Calculated properties

- ScAl7N8 (space group Cm), Mn on Al's site, an ordered alloy, on the 2a site with 4 N neighbours at a mean 1.91 Å, in the growth that favours it most, with chemical potentials relative to the elements of -0.43 eV for Mn and -2.23 eV for Al: r²SCAN with HSE06 band edges (remark: the host itself is unstable; the chemical potentials are unsure; not checked against measurements) formation energy at the VBM for charge state +2 -1.92 eV, formation energy at the VBM for charge state +1 -0.73 eV, formation energy at the VBM for charge state 0 1.21 eV, formation energy at the VBM for charge state -1 3.71 eV, formation energy at the VBM for charge state -2 9.28 eV, E_form (E_F at midgap) 1.03 eV
- reaction CoCp2* → Co(cyclo[CCHCHCHCH])(Cp)* + H* on Co/Si-terminated CoSi(100) precovered with 10.2 H per nm², surface cell area 1.56 nm²: rev-vdW-DF2 C-H separation at the saddle point for the dissociating bond 1.56 Å, TS imaginary mode frequency with a frozen slab (absolute value) 674 1/cm, net atomic Bader charges summed over the adsorbate in the transition state 0.30 e, ΔE_ZPE‡ for the forward reaction -0.12 eV
- uncovered amorphous Al2O3 surface, recoil ejection of O from the surface, O atom 0.71 Å below the topmost atom, with 3 O-Al bonds to the surface, recoil along the outward surface normal, 1.11 nm² cell, 0 K: HSE06 on r²SCAN geometries (remark: not checked against measurements; a learned potential made the glass) ΔE for removal of neutral O to infinity (all atoms frozen) 8.83 eV
- reaction Al(hfac)I* → Al(hfac)* + I* on Al/Cu-terminated θ-CuAl2(101), hfac: hexafluoroacetylacetonate: r²SCAN+rVV10//rev-vdW-DF2 (remark: this method puts whole depositions too far uphill) surface reaction energy ΔE, each adsorbate in its own cell -0.01 eV
- perovskite-phase CaTiO3 with Nd occupying 3 of the Ca sites and Al occupying 3 of the Ti sites in 8 formula units, one stress-free quasi-random supercell, space group: P1, pseudocubic axes: a ≤ b ≤ c, single domain, temperature: 0 K, strain: fixed: LDA (remark: the same calculation in r2SCAN+rVV10 missed its lab check; the perovskite cell's tilts and polarity may come from its cation order; the cell is polar, so this may be a frozen ferroelectric's response; r2SCAN+rVV10 overestimates undoped CaTiO3's permittivity) ε_r along a between E = −1 and +1 MV/cm 52.5, dielectric polarisation induced along a by a 1 MV cm⁻¹ field in the lower-permittivity sense 4.56 μC cm⁻², energy storage density at 1 MV/cm along the a axis, in the stiffer sense 2.22 J/cm³, change in a-axis polarization from 0 to 1 MV/cm for the field polarity with the larger response 4.57 μC cm⁻², energy stored per unit volume at 1 MV/cm along a, in the more easily polarised sense 2.24 J/cm³
- CH3CCHCCH on Al-terminated NiAl(100): RPBE//rev-vdW-DF2 (remark: the same calculation in rev-vdW-DF2 missed its lab check) ΔE_form (ref. CH4(g) and H2(g)) 5.74 eV
- clean AlN(10-10), reaction Ga(C2H5)3(g) → Ga(C2H5)2* + C2H5* (dissociative adsorption; Ga(C2H5)2 goes to the N atom and C2H5 to the Al atom) at two top atoms that face each other across a trough (bare Al and bare N), 1.23 nm² cell: transition-state theory on ωB97M-V//r²SCAN+rVV10 (remark: r2SCAN+rVV10 missed its lab check on barriers; a higher saddle may lie on the way) common logarithm of the rate constant in s⁻¹ for the adsorbed reactant to cross the barrier at 1100 °C 11.0, common logarithm of the rate constant in s⁻¹ for the adsorbed reactant to cross the barrier at 1350 °C 11.3, common logarithm of the rate constant in s⁻¹ for the adsorbed reactant to cross the barrier at 1600 °C 11.6
- α-cristobalite SiO2(101) with 4.9 Q³ silanols/nm², C atom (in C10H10ClHf; bonded to H, 2 C and Hf; one of 10 alike) of the adsorbed product of the step O-H* + HfCp2Cl2 → O-Hf(C5H5)2Cl* + HCl, surface coverage 0.61 nm⁻²: HSE06 ΔSCF on r²SCAN+rVV10 geometries (remark: not checked against measurements; the product may have lower forms) core-level C 1s binding-energy shift (relative to C bonded to H, 2 C and Hf in gaseous HfCp2Cl2) 0.04 eV
- conversion of adsorbed NH2 and adsorbed oxygen into adsorbed NH and adsorbed OH on Si/Ti-terminated Ti5Si3(0001): harmonic transition-state theory on optB88-vdW//rev-vdW-DF2 (remark: the same calculation in rev-vdW-DF2 missed its lab check on barriers; the program warned about an electronic state; an adsorbed atom has sunk below the surface; a much lower path may exist) 200 °C forward rate constant per site at unit coverages, log10(k/s⁻¹) -15.3, 300 °C forward rate constant per site at unit coverages, log10(k/s⁻¹) -10.5, 400 °C forward rate constant per site at unit coverages, log10(k/s⁻¹) -7.0
- fluorinated wurtzite ZnO(0001), with 5.6 bridging F per nm², surface Zn atom (bonded to 3 O, and to O of the adsorbate; 1.2 Å below the adsorbate-free surface's top heavy atom; one of 2 alike) beside reacted acetic acid (split into C2H3O2 (on Zn) and H (on F)), surface coverage 0.92 nm⁻²: PBEsol ΔSCF on r²SCAN+rVV10 geometries (remark: its lab check passed, but had no case like this; the slab has an unscreened polarization field; the slab's own field lowers the top's lines by roughly 0.2 eV against the substrate's; its calibration, in a metal, may not carry over; other products may be lower) Zn 2p3/2 core-level binding energy (CLBE, from the surface's pre-adsorption vacuum level, aligned to one measured peak) 1026.74 eV
- beta-Si3N4 (space group P63/m), interstitial Ir, charge +2, spin 1/2, about Ci symmetry, nucleus: Si with 4 N at 1.71 to 1.78 Å, 2.8 Å from the atom with the most spin, mean of 2 alike: r²SCAN on HSE06 geometries (remark: the isotropic part lacks core polarization) Fermi-contact hyperfine coupling a for silicon-29 -0.59 MHz, anisotropic ²⁹Si hyperfine constant b (A∥ = a + 2b) -0.64 MHz
- Sc- and Cl-doped o-ZrO2 (Pca2₁), Sc on 6.25% of cation sites and Cl on 3.12% of anion sites, zero external stress, single Zr30Sc2O62Cl2 SQS cell, concerted ferroelectric switching via tetragonal geometry: LDA (remark: the same calculation in r2SCAN+rVV10 missed its lab check; real films switch at far lower fields) intrinsic switching field from the maximum slope of the energy path, forward 12.2 MV/cm, theoretical intrinsic coercivity from the steepest slope of the polarization-reversal path, backward 9.2 MV/cm
- a-InGaZnO (In:Ga:Zn = 2:1:3), Ga atom (bonded to 4 O at 1.81 to 1.97 Å), defect-free, melt-quenched sample 7: r²SCAN with semicore states (remark: such values missed their lab check; a learned potential made the glass; the sign means little, as η is near 1) ⁷¹Ga quadrupolar coupling constant C_Q 24.4 MHz
- N2O* dissociation to NO* + N* on PF3/Ir(111) with 2.9 PF3 species/nm², surface cell area 1.03 nm²: harmonic transition-state theory on RPBE//rev-vdW-DF2 (remark: the barrier may be too high, as the path starts above the reactants' lowest state; the saddle has no imaginary mode on a rigid slab; an earlier saddle may be higher; the reactant is unbound in this method, so this means little) log10 of the forward rate constant in s⁻¹ at 200 °C 7.3, log10 of the forward rate constant in s⁻¹ at 300 °C 8.3, log10 of the forward rate constant in s⁻¹ at 400 °C 9.0
- gaseous GaH2(NH2), name: amidodihydridogallium: G0W0@ωB97X-D3(BJ)//ωB97X-D3(BJ) (remark: not checked against measurements) binding energy of occupied level 2, counted from the highest, with levels of like energy grouped 11.3 eV, binding energy of occupied level 3, counted from the highest, with levels of like energy grouped 12.4 eV, binding energy of occupied level 4, counted from the highest, with levels of like energy grouped 15.9 eV, binding energy of occupied level 5, counted from the highest, with levels of like energy grouped 16.5 eV, binding energy of occupied level 6, counted from the highest, with levels of like energy grouped 25.4 eV, binding energy of occupied level 7, counted from the highest, with levels of like energy grouped 26.1 eV
- SiH3CH3* → CH3* + SiH3* on tetragonal MoSi2(112) (Si-terminated) with 4.0 PF3/nm² preadsorbed, surface cell area 1.24 nm²: harmonic transition-state theory on optB88-vdW//rev-vdW-DF2 (remark: the same calculation in rev-vdW-DF2 missed its lab check on clean surfaces' barriers; the surface itself rearranges; the layer rearranges into a lower form than its reference; the layer has a lower arrangement that the search missed; counts from the reactant's rearranged layer; the top may be too high, as its layer is in a higher form than the reactant's; the search may have missed a lower arrangement of the layer; only an estimate, as no saddle converged) log10 of the forward rate constant in s⁻¹ at 200 °C -11.6, log10 of the forward rate constant in s⁻¹ at 300 °C -7.5, log10 of the forward rate constant in s⁻¹ at 400 °C -4.7